Simulation summary

SnBePbMgTe<sub>4</sub> (space group No. 10); DFT-r2SCAN; E<sub>form</sub>: -0.34 eV atom⁻¹
vacancy-ordered double perovskite HfCs<sub>2</sub>I<sub>6</sub>; HISS (remark: without LO-TO splitting); highest-frequency Γ mode without LO–TO splitting: 156 1/cm
Li2Ta2SeS3 (space group P3m1); optB88-vdW; computed electronic band gap: 0.71 eV
Be<sub>5</sub>CaP<sub>4</sub> (space group No. 164); DFT-PBEsol; directional harmonic mean hole mass ⟨1/m<sub>h</sub>*⟩⁻¹: 0.354 m_0
Ti2Au (space group I4/mmm); DFT-PBEsol; D(E) averaged from about 0.2 eV below to about 0.2 eV above E<sub>F</sub>: 0.505 states/eV per atom; Fermi velocity averaged over the Fermi surface: 3.672 10⁵ m/s; polycrystalline shear modulus in the Voigt-Reuss-Hill approximation: 55.86 GPa; Young's modulus (Voigt–Reuss–Hill average): 149.1 GPa; elastic constant C<sub>11</sub>: 222.0 GPa; elastic constant C<sub>12</sub>: 85.66 GPa
GaZnZr<sub>2</sub> (space group No. 123); optPBE-vdW; D(E) averaged from about 0.2 eV below to about 0.2 eV above E<sub>F</sub>: 0.802 states/eV per atom; Fermi velocity averaged over the Fermi surface: 3.349 10⁵ m/s
Ag<sub>2</sub>Na<sub>2</sub>Br<sub>3</sub>I (space group No. 5); DFT-PBEsol; average volume per atom: 33.1 A^3/atom
TaP (space group No. 62); GAM (remark: doubtful: it relaxed to a cell whose proportions differ from the given one's by over 8%); average volume per atom: 14.3 A^3/atom
BiGa<sub>2</sub>SbSe<sub>4</sub>Te<sub>2</sub> (space group No. 8), constrained to the In<sub>2</sub>BiSbSe<sub>4</sub>Te<sub>2</sub> lattice; HSE06+D3(BJ); computed electronic band gap: 0.30 eV
Pb<sub>2</sub>FeLiO<sub>6</sub> (space group No. 146); DFT-r2SCAN; E<sub>form</sub>: -1.30 eV atom⁻¹
IrNiCuAl3 (space group P4mm); DFT-PBEsol; lowest Γ-point phonon frequency excluding acoustic modes (imaginary reported as negative): 108.1 1/cm
Al<sub>3</sub>B<sub>2</sub>P<sub>3</sub>As<sub>2</sub> (space group No. 160), under biaxial strain of +0.75% in the (0001) plane; DFT-PBEsol (remark: without LO-TO splitting); highest-frequency Γ mode without LO–TO splitting: 734 1/cm